First-principles data

We ran r2SCAN+rVV10 on CsAuTiTeSe2 (space group Cmcm) and found that its formation energy is -0.90 eV per atom.
We ran r2SCAN+rVV10 on Pb3O4 (space group Pbam) and found that its formation energy is -1.17 eV per atom. Experimentally, Pb3O4 (tetragonal, P42/mbc) has a formation enthalpy of -734.7 kJ/mol (298 K).
We ran r2SCAN on CsAsTeO<sub>6</sub> (space group P312, No. 149) and found that its formation energy is -1.40 eV per atom.
We ran r2SCAN on LiPdBe (space group P4mm, No. 99) and found that its formation energy is -0.33 eV per atom.
When Ba<sub>3</sub>Lu<sub>4</sub>O<sub>9</sub> (space group R3, No. 146) is calculated with PBE, the formation energy is -3.17 eV per atom.
We ran r2SCAN on Ti<sub>2</sub>Al (space group P6<sub>3</sub>/mmc, No. 194) and found that its formation energy is -0.34 eV per atom.
We ran r2SCAN on YZnSi (space group P6<sub>3</sub>/mmc, No. 194) and found that its formation energy is -0.73 eV per atom.
We ran r2SCAN on Fe<sub>5</sub>Si<sub>2</sub>P (space group Cmcm, No. 63) and found that its formation energy is -0.24 eV per atom.